Task: estimate the r2SCAN+rVV10 result for Al5 In3 P6 Sb2 (R3m, No. 160).
Answer: D(E) averaged from about 0.4 eV below to about 0.4 eV above EF 0.062 states/eV per atom